First-principles data

B3LYP-D4/C-PCM with no outer waters predicts that aqueous [Zr(C6H4NO2)(OH)(H2O)5]²⁺ (dodecahedral, singlet, ligand bound by 1 carboxyl O and 1 ring N; ligand, in any protonation state: picolinate) has a zirconium–carboxyl oxygen bond length of 2.111 Å, a Zr–N(ring) bond length of 2.422 Å, a bond distance between zirconium and the hydroxyl oxygen of 1.979 Å, a shortest Zr–O(water) distance of 2.281 Å and a length of the longest zirconium–water bond of 2.357 Å.